DFT results

crystal & symmetry & system & method & remark & result \\
\hline
L12 Cu$_{3}$Pt & - & ε_[001] = -1.2%, uniaxial & DFT (PBE) & - & density of states within about 0.2 eV of the Fermi level 0.448 states/eV per atom; mean Fermi velocity 5.131 10⁵ m/s \\
tetragonal ClLaO & P4/nmm, No. 129 & at a pressure of 3 GPa & DFT (PBEsol) & without LO-TO splitting & highest zone-center phonon frequency 472 cm⁻¹ \\
tetragonal InN$_{2}$Sc & P4/mmm, No. 123 & - & HSE06 hybrid DFT & - & calculated band gap 1.33 eV \\
trigonal N$_{2}$SiZn & P3m1, No. 156 & at a pressure of 1.5 GPa & DFT (PBEsol) & - & change in volume -0.796 % \\